{"compound": "gas-phase reaction CoCp(CO)2 + Si(OH)(NH2)3 → Co(OSi(NH2)3)(CO)2 + CpH", "system": "second reactant: a molecular model of a silanol on nitride; surface modeled: silicon nitride", "method": "ωB97M-V//ωB97X-D3(BJ)", "remark": "another of the model's groups binds in the highest saddle, which may lie too low", "Eckart transmission coefficient κ at 100 °C (highest TS, triplet pathway)": 1.7, "Eckart transmission coefficient κ at 200 °C (highest TS, triplet pathway)": 1.4, "Eckart transmission coefficient κ at 300 °C (highest TS, triplet pathway)": 1.3, "Eckart transmission coefficient κ at 400 °C (highest TS, triplet pathway)": 1.2}
{"compound": "oxygen atom transfer between RhCl(CO)₂ and N₂O to give RhOCl(CO)₂ and N₂ in the gas phase", "method": "ωB97M-V//ωB97X-D3(BJ)", "singlet-path transmission coefficient κ (Eckart tunneling, highest TS, 100 °C)": 2.5, "singlet-path transmission coefficient κ (Eckart tunneling, highest TS, 200 °C)": 1.7, "singlet-path transmission coefficient κ (Eckart tunneling, highest TS, 300 °C)": 1.4, "singlet-path transmission coefficient κ (Eckart tunneling, highest TS, 400 °C)": 1.3}
{"compound": "the gas-phase reaction Al(CH3)3 + SiCl(OSiH3)3 → Al(CH3)2Cl + Si(CH3)(OSiH3)3", "system": "second reactant: a molecular model of a chloride; surface modeled: silica", "method": "ωB97M-V//ωB97X-D3(BJ)", "ratio of the Eckart tunneling-corrected to the uncorrected rate constant for the highest TS at 100 °C": 1, "ratio of the Eckart tunneling-corrected to the uncorrected rate constant for the highest TS at 200 °C": 1, "ratio of the Eckart tunneling-corrected to the uncorrected rate constant for the highest TS at 300 °C": 1, "ratio of the Eckart tunneling-corrected to the uncorrected rate constant for the highest TS at 400 °C": 1}
{"compound": "gas-phase silylation Cu(iPr-amd) + SiH4 → Cu(SiH3) + HiPr-amd", "system": "HiPr-amd: N,N'-diisopropylacetamidine, iPr-amd: N,N'-diisopropylacetamidinate", "method": "ωB97M-V//ωB97X-D3(BJ)", "ratio of the Eckart tunneling-corrected to the uncorrected rate constant for the highest TS at 100 °C": 1.4, "ratio of the Eckart tunneling-corrected to the uncorrected rate constant for the highest TS at 200 °C": 1.3, "ratio of the Eckart tunneling-corrected to the uncorrected rate constant for the highest TS at 300 °C": 1.2, "ratio of the Eckart tunneling-corrected to the uncorrected rate constant for the highest TS at 400 °C": 1.2}
{"compound": "protonolysis reaction Ga(CH₃)₃(g) + H₂O₂(g) → Ga(CH₃)₂(OOH)(g) + CH₄(g)", "method": "ωB97M-V//ωB97X-D3(BJ)", "ratio of the Eckart tunneling-corrected to the uncorrected rate constant for the highest TS at 100 °C": 2.9, "ratio of the Eckart tunneling-corrected to the uncorrected rate constant for the highest TS at 200 °C": 1.9, "ratio of the Eckart tunneling-corrected to the uncorrected rate constant for the highest TS at 300 °C": 1.5, "ratio of the Eckart tunneling-corrected to the uncorrected rate constant for the highest TS at 400 °C": 1.4}
{"compound": "gas-phase reaction Hf(CH3)2Cp2 + HOSiH2OSiH2OH → Hf(OSiH2OSiH2OH)(CH3)2Cp + CpH", "system": "second reactant: a molecular model of a pair of neighbouring silanols; surface modeled: silica", "method": "ωB97M-V//ωB97X-D3(BJ)", "remark": "another of the model's groups binds in the highest saddle, which may lie too low", "ratio of the Eckart tunneling-corrected to the uncorrected rate constant for the highest TS at 100 °C": 2.4, "ratio of the Eckart tunneling-corrected to the uncorrected rate constant for the highest TS at 200 °C": 1.7, "ratio of the Eckart tunneling-corrected to the uncorrected rate constant for the highest TS at 300 °C": 1.4, "ratio of the Eckart tunneling-corrected to the uncorrected rate constant for the highest TS at 400 °C": 1.3}
{"compound": "insertion SiH₃N(CH₃)₂(g) + SiCl₂(g) → CH₃N(CH₃)SiH₂SiHCl₂(g)", "method": "ωB97M-V//ωB97X-D3(BJ)", "ratio of the Eckart tunneling-corrected to the uncorrected rate constant for the highest TS at 100 °C": 1.1, "ratio of the Eckart tunneling-corrected to the uncorrected rate constant for the highest TS at 200 °C": 1, "ratio of the Eckart tunneling-corrected to the uncorrected rate constant for the highest TS at 300 °C": 1, "ratio of the Eckart tunneling-corrected to the uncorrected rate constant for the highest TS at 400 °C": 1}
{"compound": "gas-phase ligand-exchange reaction MoO₂I₂ + SiH₂Cl₂ → MoH(O)₂I + SiHCl₂I", "method": "ωB97M-V//ωB97X-D3(BJ)", "ratio of the Eckart tunneling-corrected to the uncorrected rate constant for the highest TS at 100 °C": 1, "ratio of the Eckart tunneling-corrected to the uncorrected rate constant for the highest TS at 200 °C": 1, "ratio of the Eckart tunneling-corrected to the uncorrected rate constant for the highest TS at 300 °C": 1, "ratio of the Eckart tunneling-corrected to the uncorrected rate constant for the highest TS at 400 °C": 1}
{"compound": "gas-phase reaction of Ir(CH₂CHCH₂)(CO)₂ with SiH₂Cl₂ giving the oxidative-addition product IrH(CH₂CHCH₂)(SiHCl₂)(CO)₂", "method": "ωB97M-V//ωB97X-D3(BJ)", "ratio of the Eckart tunneling-corrected to the uncorrected rate constant for the highest TS at 100 °C": 1, "ratio of the Eckart tunneling-corrected to the uncorrected rate constant for the highest TS at 200 °C": 1, "ratio of the Eckart tunneling-corrected to the uncorrected rate constant for the highest TS at 300 °C": 1, "ratio of the Eckart tunneling-corrected to the uncorrected rate constant for the highest TS at 400 °C": 1}
{"compound": "gas-phase reaction Ru(C2H5)Cp(CO)2 + Si(OH)(NH2)3 → Ru(OSi(NH2)3)(C2H5)(CO)2 + CpH", "system": "second reactant: a molecular model of a silanol on nitride; surface modeled: silicon nitride", "method": "ωB97M-V//ωB97X-D3(BJ)", "remark": "another of the model's groups binds in the highest saddle, which may lie too low", "ratio of the Eckart tunneling-corrected to the uncorrected rate constant for the highest TS at 100 °C": 1, "ratio of the Eckart tunneling-corrected to the uncorrected rate constant for the highest TS at 200 °C": 1, "ratio of the Eckart tunneling-corrected to the uncorrected rate constant for the highest TS at 300 °C": 1, "ratio of the Eckart tunneling-corrected to the uncorrected rate constant for the highest TS at 400 °C": 1}
{"compound": "protonolysis reaction MoO₂Br₂(g) + H₂O₂(g) → MoO₂(OOH)Br(g) + HBr(g)", "method": "ωB97M-V//ωB97X-D3(BJ)", "ratio of the Eckart tunneling-corrected to the uncorrected rate constant for the highest TS at 100 °C": 1.4, "ratio of the Eckart tunneling-corrected to the uncorrected rate constant for the highest TS at 200 °C": 1.2, "ratio of the Eckart tunneling-corrected to the uncorrected rate constant for the highest TS at 300 °C": 1.1, "ratio of the Eckart tunneling-corrected to the uncorrected rate constant for the highest TS at 400 °C": 1.1}
{"compound": "gas-phase reaction of Ir(CH₂CHCH₂)(CO)₃ with HCl giving the oxidative-addition product IrH(CH₂CHCH₂)Cl(CO)₃", "method": "ωB97M-V//ωB97X-D3(BJ)", "ratio of the Eckart tunneling-corrected to the uncorrected rate constant for the highest TS at 100 °C": 1.4, "ratio of the Eckart tunneling-corrected to the uncorrected rate constant for the highest TS at 200 °C": 1.2, "ratio of the Eckart tunneling-corrected to the uncorrected rate constant for the highest TS at 300 °C": 1.1, "ratio of the Eckart tunneling-corrected to the uncorrected rate constant for the highest TS at 400 °C": 1.1}